Calculated properties

Task: estimate the PBEsol on r2SCAN+rVV10 geometries result for a freestanding Hf0.5Zr0.5O2 membrane with (001) faces and 6 cation layers, derived from the monoclinic P21/c polymorph (Hf and Zr in alternate planes, 2×1 cell, bare, doped with 1 Be for Hf and 1 O vacancy per 53 Å² cell, dopants in the second cation layer at the face with the lower vacuum level before doping) (remark: the same calculation in r2SCAN+rVV10 missed its lab check).
Answer: E_seg of Be from mid-film, negative = favorable -0.824 eV per Be

Task: estimate the LDA on r2SCAN+rVV10 geometries result for a (0001)-cut slab of B4 (wurtzite, P63mc) ZnO with 7 cationic layers and vacuum on both sides (2×2 supercell, 2 OH⁻ added on the face P points toward and 2 H⁺ on the opposite face, 1 substitutional Be_Zn per 36 Å² in the outermost cation layer of that opposite face) (remark: the same calculation in r2SCAN+rVV10 missed its lab check).
Answer: E_seg of Be from mid-film, negative = favorable -0.299 eV per Be